Calculated properties

PBEsol gives rhombohedral Sc4GaN5 (space group R-3m) (using the Sc4InN5 cell parameters) a computed Eg of 0.4 eV. r²SCAN gives pyrite iridium oxide (remark: doubtful) a N(E) within ~0.4 eV of EF of 0.612 states/eV per atom. BLYP gives tetragonal Li2TaNbO6 (space group I4mm) (ε_biax = +0.75% in the (001) plane) a volume of 13 Å³/atom. PET-OMAD-S (machine-learned potential) predicts that orthorhombic WMoN2 (space group Pmm2) (remark: without LO-TO splitting) has a top zone-centre optical mode of 537 cm^-1. PBE gives ZrW3Si4 (space group Pmm2) (+0.5% uniaxial strain along [010]) a computed Eg of 0.0 eV. MACE-MPA-0 (machine-learned potential) gives TiTaRu2 (space group P4/mmm) a second-order elastic constant C44 of 66.96 GPa. PBE+D3(BJ) gives orthorhombic AlB3N4 (space group Pmm2) (under 3 GPa pressure) a lattice parameter along the a axis of 2.628 angstrom, a cell parameter along the b axis of 6.204 angstrom, a unit-cell parameter c of 4.694 angstrom, a mass per unit volume of 2.505 g/cc, an average nearest-neighbor distance ⟨dNN⟩ of 1.494 angstrom and a minimum first-shell coordination distance d_min of B of 1.361 angstrom. AM05 gives trigonal Sn4CuAu3 (space group P-3m1) (ε_biax = +2% in the (0001) plane) a volume of 22 Å³/atom.